Computed values

| formula | space group | system | method | remark | result |
|---|---|---|---|---|---|
| Ge | Fd-3m | Ga on Ge's site at the 90° Shockley partial, Burgers vector 1/6⟨112⟩, line along ⟨110⟩, glide plane (111), core structure: glide set, with the double-period reconstruction, one defect per 16.1 Å of line | r2SCAN | - | shortest interatomic distance from Ga in the bulk crystal (charge state -1) 2.43 angstrom; Löwdin atomic charge on Ga in the bulk (q = -1) -0.12 e |
| one excess Ga atom in hydrogenated a-SiCN at 21 at.% H | - | net charge +1, mean of per-cell minimum-energy sites | r2SCAN | this method missed its lab check; the glass is a bond-switching model; the guest binds to a flaw of the glass in some cells | nearest-neighbour distance from Ga 1.87 angstrom |
| molybdenum | No. 229 | Ga solute substituting for Mo at the screw dislocation with Burgers vector 1/2⟨111⟩, Burgers vector b = 1/2⟨111⟩, ξ = ⟨111⟩, linear defect density of 1 per 8.1 Å | PBEsol | - | distance between Ga and its closest neighboring atom in the bulk 2.74 angstrom; net charge on the gallium atom from Löwdin population analysis, in the bulk -0.84 e |
| one Ga interstitial in phosphorus-doped silica glass with one P per eight Si | - | net charge 0, mean of per-cell minimum-energy sites | r2SCAN | this method missed its lab check; the glass is a bond-switching model | nearest-neighbour distance from Ga 1.84 angstrom |
| silicon carbide | No. 186 | gallium replacing silicon at the carbon-core 30° Shockley partial basal dislocation, 4H polytype, Burgers vector 1/3⟨1-100⟩, line along ⟨11-20⟩, glide plane (0001), core structure: glide set, with its core atoms paired along the line, one defect per 12.3 Å of line | r2SCAN | - | nearest-neighbor distance of Ga at the dislocation core, charge state -1 2.03 angstrom; Löwdin atomic charge of Ga at the dislocation core (defect charge state -1) 0.51 e; distance of the lowest-energy site from the dislocation core centre, charge state -1 1.5 angstrom; excess Voronoi cell volume in the defect-free core at its preferred segregation site (charge state -1) 11.6 % |
| an extra Ga atom in amorphous Si4O5N2 | - | charge +2, mean over cells' lowest sites | r2SCAN | this method missed its lab check; a learned potential made the glass; charge or spin leaves the guest in some cells | nearest-neighbour distance from Ga 1.83 angstrom |